r2SCAN-D4//ωB97X-D3(BJ) gives the gas-phase dissociation SnH3(iPr) → SnH2(iPr) + H (remark: not checked against measurements) a bond dissociation energy at 0 K of 3.08 eV.
ωB97M-V//ωB97X-D3(BJ) predicts that H atom loss from gaseous SnH2I to form SnHI (remark: not checked against measurements) has a bond dissociation energy at 0 K of 1.64 eV.
PBE0-D3(BJ)//ωB97X-D3(BJ) gives the gas-phase dissociation SiH(NHtBu) → Si(NHtBu) + H (remark: not checked against measurements) a bond dissociation energy at 0 K of 3.05 eV.
r2SCAN-D4//ωB97X-D3(BJ) predicts that cleavage of the FeI(CO)–CO bond in gas-phase FeI(CO)2 (remark: not checked against measurements) has a bond dissociation energy at 0 K of 1.08 eV.
CCSD(T)//ωB97X-D3(BJ) gives F atom loss from gaseous CuF2 to form CuF (remark: not checked against measurements) a bond dissociation energy at 0 K of 3.79 eV.
ωB97M-V//ωB97X-D3(BJ) gives S atom loss from gaseous WSCl4 to form WCl4 (remark: not checked against measurements; unsure, as CCSD(T) disagrees) a bond dissociation energy at 0 K of 3.72 eV.
CCSD(T)//ωB97X-D3(BJ) predicts that F atom loss from gaseous ZrOF2 to form ZrOF (remark: not checked against measurements) has a bond dissociation energy at 0 K of 6.51 eV.
ωB97M-V//ωB97X-D3(BJ) predicts that the gas-phase dissociation SiH2Et2 → SiHEt2 + H (remark: not checked against measurements) has a bond dissociation energy at 0 K of 4.00 eV.
ωB97M-V//ωB97X-D3(BJ) gives the gas-phase dissociation GeH(OMe)2 → Ge(OMe)2 + H (remark: not checked against measurements) a bond dissociation energy at 0 K of 1.02 eV.
PBE0-D3(BJ)//ωB97X-D3(BJ) predicts that Cl atom loss from gaseous AlHCl2 to form AlHCl (remark: not checked against measurements) has a bond dissociation energy at 0 K of 4.92 eV.
r2SCAN-D4//ωB97X-D3(BJ) gives the gas-phase dissociation Ta(vinyl)Cl4 → Ta(vinyl)Cl3 + Cl (remark: not checked against measurements) a bond dissociation energy at 0 K of 3.82 eV.
r2SCAN-D4//ωB97X-D3(BJ) gives the gas-phase dissociation CF2=CH → CF2 + CH (parent molecule: 2,2-difluorovinyl radical) (remark: not checked against measurements) a bond dissociation energy at 0 K of 5.38 eV.
PBE0-D3(BJ)//ωB97X-D3(BJ) predicts that the gas-phase dissociation Si(NEt2)2 → Si(NEt2) + NEt2 (remark: not checked against measurements) has a bond dissociation energy at 0 K of 3.30 eV.
CCSD(T)//ωB97X-D3(BJ) predicts that I atom loss from gaseous SiFBrI2 to form SiFBrI (remark: not checked against measurements) has a bond dissociation energy at 0 K of 3.01 eV.
ωB97M-V//ωB97X-D3(BJ) gives the gas-phase dissociation LaCl2(SMe) → LaCl(SMe) + Cl (remark: not checked against measurements) a bond dissociation energy at 0 K of 5.46 eV.
CCSD(T)//ωB97X-D3(BJ) gives the gas-phase dissociation BCl2(NMe2) → BCl(NMe2) + Cl (remark: not checked against measurements) a bond dissociation energy at 0 K of 5.12 eV.
ωB97M-V//ωB97X-D3(BJ) gives the gas-phase dissociation In(hfac) → In + hfac (hfac: hexafluoroacetylacetonato) (remark: not checked against measurements) a bond dissociation energy at 0 K of 4.23 eV.
CCSD(T)//ωB97X-D3(BJ) gives the unimolecular gas-phase decomposition of P(OH) to P + OH (remark: not checked against measurements) a bond dissociation energy at 0 K of 3.63 eV.
r2SCAN-D4//ωB97X-D3(BJ) predicts that the gas-phase dissociation NiCl2 → NiCl + Cl (remark: not checked against measurements) has a bond dissociation energy at 0 K of 4.28 eV.
r2SCAN-D4//ωB97X-D3(BJ) gives the gas-phase dissociation Hacnac → CH3NHC(CH2)CHC(O)CH3 + H (parent molecule: 4-methylamino-3-penten-2-one) (remark: not checked against measurements) a bond dissociation energy at 0 K of 3.67 eV.
r2SCAN-D4//ωB97X-D3(BJ) predicts that the gas-phase dissociation Ge(NHMe)(NEtMe) → Ge(NEtMe) + NHMe (remark: not checked against measurements) has a bond dissociation energy at 0 K of 3.09 eV.
ωB97M-V//ωB97X-D3(BJ) predicts that cleavage of the Cr(CO)3–CO bond in gas-phase Cr(CO)4 (remark: not checked against measurements; the double hybrid and the other functionals disagree; a ground state's spin is unsure) has a bond dissociation energy at 0 K of 1.26 eV.
PBE0-D3(BJ)//ωB97X-D3(BJ) predicts that Cl atom loss from gaseous AlCl(PH3) to form Al(PH3) (remark: not checked against measurements) has a bond dissociation energy at 0 K of 4.83 eV.
r2SCAN-D4//ωB97X-D3(BJ) gives the gas-phase dissociation MoCl5(NHtBu) → MoCl4(NHtBu) + Cl (remark: not checked against measurements; the neutral has a lower form) a bond dissociation energy at 0 K of 1.53 eV.
B2GP-PLYP-D3(BJ)//ωB97X-D3(BJ) predicts that the gas-phase dissociation SiMe2Cl2 → SiMe2Cl + Cl (remark: not checked against measurements) has a bond dissociation energy at 0 K of 4.87 eV.
r2SCAN-D4//ωB97X-D3(BJ) gives the gas-phase dissociation ZnEt(NiPr2) → Zn(NiPr2) + C2H5 (remark: not checked against measurements) a bond dissociation energy at 0 K of 2.78 eV.
PBE0-D3(BJ)//ωB97X-D3(BJ) predicts that cleavage of the RuCl–OH bond in gas-phase RuCl(OH) (remark: not checked against measurements) has a bond dissociation energy at 0 K of 3.74 eV.
PBE0-D3(BJ)//ωB97X-D3(BJ) gives the gas-phase dissociation ZrCl3(NEtMe) → ZrCl2(NEtMe) + Cl (remark: not checked against measurements) a bond dissociation energy at 0 K of 4.99 eV.
B2GP-PLYP-D3(BJ)//ωB97X-D3(BJ) gives the gas-phase dissociation GeMe3Cl → GeMe2Cl + CH3 (remark: not checked against measurements) a bond dissociation energy at 0 K of 3.37 eV.
ωB97M-V//ωB97X-D3(BJ) gives the gas-phase dissociation MoOCl(NH2) → MoCl(NH2) + O (remark: not checked against measurements; a ground state's spin is unsure) a bond dissociation energy at 0 K of 6.42 eV.
B2GP-PLYP-D3(BJ)//ωB97X-D3(BJ) predicts that F atom loss from gaseous SbF4 to form SbF3 (remark: not checked against measurements) has a bond dissociation energy at 0 K of 1.61 eV.
PBE0-D3(BJ)//ωB97X-D3(BJ) gives O atom loss from gaseous WOCl4(AsH3) to form WCl4(AsH3) (remark: not checked against measurements) a bond dissociation energy at 0 K of 5.63 eV.